Calculated properties

formula, symmetry, case, theory, remark, result
titanium nitride, Fm3̄m, "vacancy-mediated Os diffusion, N-site substitutional–vacancy pair, vacancy also on the N site", r2SCAN, not checked against measurements, solute–vacancy binding enthalpy at 0 K (positive when the pair is bound) 0.18 eV
excess Rh atom in non-crystalline In₂O₃, -, "net charge +3, mean of the cells", r2SCAN, a learned potential made the glass; charge or spin leaves the guest in some cells, Bader net charge q_B of Rh at the initial site of the migration path 1.46 e; initial-state total magnetic moment for migration 1 Bohr magnetons; nearest-neighbor distance of Rh in the initial state of migration 1.94 Å; E_strain of the glass (initial state of migration) 6.13 eV
hydroxylated α-Al₂O₃(0001) surface with 15.3 bridging OH groups per nm², -, "Sn atom (bonded to 2 Cl, and to O of the surface) of intact adsorbed SnCl2, surface coverage 0.73 nm⁻²", r²SCAN on r²SCAN+rVV10 geometries, -, "Sn Bader charge (ground state) 1.34 e; net Bader charge of the core-ionized tin atom, core-hole charge included 1.75 e; change in adsorbate Bader electron population from the ground state to the core-hole state (overestimates electron transfer) 0.28"
adsorbed SiH₃SiH on Ni–Si-terminated NiSi(010) (lattice constants ordered b < a < c), -, -, r²SCAN+rVV10//rev-vdW-DF2, the same calculation in rev-vdW-DF2 missed its lab check, energy of formation from SiH₄(g) and H₂(g) -1.94 eV
Ir(111) with one fcc-bound O atom per four top-layer Ir atoms (2×2 periodicity), -, "intact adsorbed AlH3(NMe3), surface coverage 0.98 nm⁻²", r²SCAN on r²SCAN+rVV10 geometries, "at best metastable, as a reacted form is lower", adsorbate-modified work function 6.43 eV
SrF₂ in its bulk form, Fm-3m, etch reaction SrF2(s) + Hdmae(g) → SrF(dmae)(g) + HF(g) (dmae = 2-dimethylaminoethoxide), r²SCAN+rVV10, -, energy of the overall reaction per atom removed 4.91 eV
encounter complex in the gas-phase protolytic reaction of MoBr₄ with HCOOH yielding Mo(HCOO)Br₃ and HBr, -, multiplicity = 3, ωB97X-D3(BJ), -, Mo–Br distance (bond broken in the reaction) 2.42 Å; Mo-Br MBO (bond broken on reaction) 0.99; H–O distance (bond broken in the reaction) 0.99 Å; H-O MBO (bond broken on reaction) 0.90; molybdenum–oxygen distance for the bond that the reaction forms 2.25 Å; Mo–O Mayer BO (bond made in the reaction) 0.26
amorphous InGaZnO₄ with 6.9 OH/nm², -, "band of the symmetric C-H stretch of CH2 bonded to C and Zn (one mode per cell) at the reacting site before the step O-H* + O-ZnEt* → (O)2Zn* + C2H6 (earlier: ZnEt2 binds at O-H and loses Et as C2H6), cell area 1.2 nm²", r²SCAN+rVV10, "such values missed their lab check in r2SCAN+rVV10; one small patch, and a learned potential made the glass", ν̃_harm 3018 cm-1; anharmonic frequency (Morse estimate) 2886 cm-1; harmonic band position after H → D exchange 2193 cm-1
amorphous oxide of In and Zn in the atomic ratio 5:1, -, "In atom (bonded to 6 O; 3.95 Å from the defect) at an O vacancy (charge 0; the missing O was bonded to 3 In; nearest metals In at 1.6 Å, In at 1.9 Å, In at 2.1 Å, In at 3.6 Å and In at 3.6 Å)", r2SCAN, "such values missed their lab check, which had only other elements; a learned potential made the glass", ¹¹⁵In C_Q -80 MHz; quadrupolar asymmetry 0.56
Si diffusion along the Σ7 (321)[-111] symmetric tilt grain boundary in bcc W, -, -, RPBE, the same calculation in r2SCAN missed its lab check, "E(substitutional Si) − E(most stable Si state there) 0.00 eV; energy difference between the substitutional Si–vacancy pair on W sites and the most stable state of Si there 1.58 eV; relative energy of the Si interstitial or interstitialcy, referenced to the most stable Si state there 0.37 eV"
bare Cu(100) substrate, -, "ordered monolayer of the thiol C6HF5S (R-SH → RS* + ½ H2, R = pentafluorophenyl), 3.16 molecules per square nanometre, with 2 in the computational cell", optB88-vdW on rev-vdW-DF2 geometries, this kind of calculation missed its lab check; without the metal adatoms that real thiolates bind; such changes were mostly too negative; noisy by about 0.05 eV, coating-induced work function change 0.35 eV
bare β-Ga₂O₃(010) slab, -, "etch step *Ga + *OH + HF(g) → *Ga-F + H2O(g) (HF turning OH into H2O; once the site has reacted with 1 HF), 1.37 nm² surface cell", r²SCAN+rVV10, "not checked against measurements; the surface is metastable, as it has a lower form", E_ads = E(surface + reactant) − E(surface) − E(reactant) -0.43 eV; energy of reaction for infinitely separated reactants and products 0.40 eV; reaction energy from separated reactants to adsorbed products -1.36 eV